monoclinic W4S5Se3 (space group Pm), neutral W_i center, 24 atoms per supercell by GFN1-xTB (tight binding) → calculated gap between filled and empty levels 0.000 eV
hexagonal LiIO3, neutral Vac_I center, 30 atoms per supercell by HSE06@PBE → calculated gap between filled and empty levels 3.136 eV, net spin moment of the cell 1 μB, largest spin moment on one atom 0.267 μB
trigonal In3Ga3As5Sb (space group P3m1) by r2SCAN+rVV10 → calculated gap between filled and empty levels 0.000 eV
trigonal Zn2NCl (space group P3m1), at a (0001) biaxial strain of +2%, indices referred to the ordered structure's axes by PBE+D3 → calculated gap between filled and empty levels 0.104 eV
monoclinic GeSi9 (space group Cm), neutral Vac_Si center (site 9 of 9), 30 atoms per supercell by DFT (LDA) → calculated gap between filled and empty levels 0.000 eV
SiGe (space group R3m), neutral Ge vacancy (next to 1 Ge and 3 Si), 32-atom cell by DFT-PBEsol → calculated gap between filled and empty levels 0.000 eV
monoclinic Co2GeSi (space group P21), neutral Vac_Si center (next to 7 Co, 5 Ge and 1 Si), 32 atoms per supercell by DFT-PBEsol (remark: doubtful: the moment doesn't fit the electron count, so bands are partly filled on this k-mesh) → calculated gap between filled and empty levels 0.000 eV
Ag2GaVTe4 (space group I-4), neutral Ag vacancy (site 2 of 2), 32-atom cell by DFT (LDA) → calculated gap between filled and empty levels 0.000 eV
trigonal GeSi3 (space group P3m1), neutral Vac_Ge center, -1.5% biaxial strain in the (0001) plane, 36-atom supercell by GFN1-xTB (tight binding) → calculated gap between filled and empty levels 0.000 eV
nevskite (BiSe) (space group P-3m1), Mo substituting for Bi (site 1 of 3), 1 in 18 by rev-vdW-DF2 (remark: doubtful: the moment doesn't fit the electron count, so bands are partly filled on this k-mesh) → calculated gap between filled and empty levels 0.000 eV
rhombohedral MgZnO2 (space group R-3m), Au_Zn center, -1.5% biaxial strain in the (0001) plane (cubic {111}), 6.25% Au substitution by DFT-HSE06 → calculated gap between filled and empty levels 0.000 eV, net spin moment of the cell 1 μB, largest spin moment on one atom 0.496 μB
hexagonal GeSb4Te7 (space group P-3m1), Ti_Sb center (site 1 of 2), 8.33% Ti-doped by DFT-PBE → calculated gap between filled and empty levels 0.000 eV
trigonal Ga3Al3As5Sb (space group P3m1), neutral Al_i center, 36 atoms per supercell by PBE+D3 → calculated gap between filled and empty levels 0.000 eV
orthorhombic SnSiO4 (space group C2221), neutral H_i center, 24 atoms per supercell by HSE06@PBE → calculated gap between filled and empty levels 1.282 eV, net spin moment of the cell 1 μB, largest spin moment on one atom 0.258 μB
GaAl3AsSb3 (space group R3m), neutral As vacancy, 32-atom cell by DFT-PBE → calculated gap between filled and empty levels 0.000 eV
Zr4S2Se3Te3 (space group P3m1), neutral Se vacancy (site 3 of 3), 48-atom cell by DFT (LDA) → calculated gap between filled and empty levels 0.000 eV
trigonal Ge3Si (space group P3m1), P_Ge center (site 5 of 9), 1 of 27 replaced by GFN1-xTB (tight binding) → calculated gap between filled and empty levels 0.000 eV
trigonal In2NP (space group P3m1), O_N center, 1 of 9 replaced by revPBE+D3(BJ) → calculated gap between filled and empty levels 0.000 eV
triclinic In6PAs5 (space group P1) by DFT (LDA) → calculated gap between filled and empty levels 0.000 eV
WMo2Si6 (space group C222) by DFT-r2SCAN → calculated gap between filled and empty levels 0.083 eV
triclinic Ga5AlAs4Sb2 (space group P1), Ge_Ga center (site 3 of 5), 1 of 10 replaced by WC → calculated gap between filled and empty levels 0.000 eV
trigonal In3AlP3As (space group P3m1), Si_P center (next to 1 Al and 3 In), 16.7% Si-doped by HSEsol → calculated gap between filled and empty levels 0.000 eV
rhombohedral Bi2TeI (space group R-3m), As_Te center, 1 of 8 replaced by PBE+D3 → calculated gap between filled and empty levels 0.000 eV
SrCdF4 (space group R-3m), Ag substituting for Sr, 1 in 4 by HSE06@PBE → calculated gap between filled and empty levels 2.612 eV, net spin moment of the cell 1 μB, largest spin moment on one atom 0.557 μB